Q: What does Meep, on r²SCAN with the gap of HSE06 give for Ir2VTaGe2 in #122?
A: The extinction ratio of the wire grid at 365 nm is 43.2 dB and the wire-grid transmission for the passed polarisation at 365 nm is 62 %.

Task: estimate the HSE06 result for Pt2CdCuO6 in #65 (temperature: 300).
Answer: fractional four-phonon scattering rate Γ4/Γ_tot of heat-carrying phonons at 300 K from the HSE06 Boltzmann transport equation (BTE) 7.2 % and phonon mean free path at 50% cumulative lattice thermal conductivity at 300 K (BTE, HSE06) 123.4 nm

Q: What does PBEsol give for BaLa2ZnS5 in I4/mcm?
A: The net spin moment is 0.00 μB per atom.

Task: estimate the r²SCAN+rVV10 result for Bi3NaS5 in #12.
Answer: crystal density 5.98 g/cm³, ΔE vs. competing phases 6 meV/atom and cohesive energy of the solid 3.33 eV atom⁻¹

Q: What does r2SCAN give for Al7Sr4Si16 in #218?
A: The crystal density is 2.79 g/cm³, the ΔE vs. competing phases is 67 meV/atom, the cohesive energy of the solid is 4.15 eV atom⁻¹ and the DOS(EF) is 0.18 per eV per atom.

Task: estimate the r2SCAN result for the V3B8(11-2) surface in #12.
Answer: E_surf 2.38 J m-2

Task: estimate the r²SCAN+U result for Mn3H2F8 in #12.
Answer: crystal density 3.41 g/cm³ and ΔE vs. competing phases 11 meV/atom

Task: estimate the r2SCAN result for the (001) surface of CaHfSb in P4/nmm.
Answer: E_surf 0.45 J m-2